DFT results

Calculations on monoclinic In₂Ge (P2₁/m) with DFT (r2SCAN) yield a theoretical density of 6.59 g/cm³, a cohesive energy of the solid of 2.87 eV per atom and a DOS at the Fermi level of 0.33 per eV per atom.
With DFT (r2SCAN), we obtain for monoclinic Ga₂SiN₃ (P2₁/c) a theoretical density of 5.01 g/cm³, an E_hull (compound itself excluded from the hull) of 121 meV atom⁻¹ and a cohesive energy of the solid of 4.86 eV per atom.
Calculations on monoclinic LaBiSbO₆ (P2₁/c) with r2SCAN+rVV10 yield a theoretical density of 7.49 g/cm³.
With DFT (r2SCAN), we obtain for Mn3Sc2In6Al13O36 (Cm) a theoretical density of 5.04 g/cm³, an E_hull (compound itself excluded from the hull) of 88 meV atom⁻¹ and a cohesive energy of the solid of 5.77 eV per atom.
With r2SCAN+rVV10, we obtain for monoclinic Ga₂SiTe₅ (C2) a theoretical density of 5.16 g/cm³, an E_hull (compound itself excluded from the hull) of 45 meV atom⁻¹ and a cohesive energy of the solid of 3.15 eV per atom.
With DFT (r2SCAN), we obtain for orthorhombic MgAl₃GeN₅ (Pmn2₁) a theoretical density of 3.77 g/cm³, an E_hull (compound itself excluded from the hull) of 9 meV atom⁻¹ and a cohesive energy of the solid of 5.29 eV per atom.
Calculations on Ta2MoO7 (P21/c) with r2SCAN+U+rVV10 yield a theoretical density of 8.08 g/cm³, an E_hull (compound itself excluded from the hull) of 5 meV atom⁻¹ and a DOS at the Fermi level of 0.02 per eV per atom.
With r2SCAN+rVV10, we obtain for orthorhombic Si₃As₂Se₃ (Cmc2₁) a theoretical density of 4.04 g/cm³, an E_hull (compound itself excluded from the hull) of 20 meV atom⁻¹ and a cohesive energy of the solid of 3.90 eV per atom.
With DFT (r2SCAN), we obtain for monoclinic Y₄Si₇ (C2) (NSP calculation) a theoretical density of 4.23 g/cm³, a cohesive energy of the solid of 5.17 eV per atom and a DOS at the Fermi level of 0.223 per eV per atom.
With DFT (r2SCAN), we obtain for YMnSiO5 (C2/c) a theoretical density of 4.63 g/cm³ and a cohesive energy of the solid of 6.32 eV per atom.
With r2SCAN+rVV10, we obtain for tetragonal AgHg₂AlSe₄ (I4̄2m) a theoretical density of 6.66 g/cm³, an E_hull (compound itself excluded from the hull) of 17 meV atom⁻¹ and a cohesive energy of the solid of 2.87 eV per atom.
In the lab, GeSe3 (amorphous) shows a density of 4.355 g/cm³ (293 K). Calculations on GeSe3 (P43) with r2SCAN+rVV10 yield a theoretical density of 4.86 g/cm³, an E_hull (compound itself excluded from the hull) of 2 meV atom⁻¹ and a cohesive energy of the solid of 3.27 eV per atom.
With r2SCAN+U, we obtain for rhombohedral CaMg₂VO₄ (R3̄m) a theoretical density of 4.01 g/cm³ and an E_hull (compound itself excluded from the hull) of 78 meV atom⁻¹.
When ThO2 (Fm-3m) is measured, the density is 9.7 g/cm³ (thorianite, mineral specific gravity) and the cohesive energy is 8.022 eV per atom (heats of formation). Calculations on ThO2 (Fm-3m) with DFT (r2SCAN) yield a theoretical density of 9.98 g/cm³ and a cohesive energy of the solid of 8.07 eV per atom.
Calculations on orthorhombic YMo₄N₅ (Pbcm) (NSP calculation) with DFT (r2SCAN) yield a theoretical density of 7.44 g/cm³, a cohesive energy of the solid of 5.89 eV per atom and a DOS at the Fermi level of 0.236 per eV per atom.
Measurements on Bi2S3 (Pnma) find a cohesive energy of 1393.7 kJ/mol (298 K, enthalpy of atomisation at 298.15 K). Measurements on Bi2S3 (bismuthinite, Pnma) find a density of 6.78 g/cm³ (natural mineral). With r2SCAN+rVV10, we obtain for orthorhombic bismuth trisulfide (NSP calculation) a theoretical density of 6.37 g/cm³ and a cohesive energy of the solid of 3.30 eV per atom.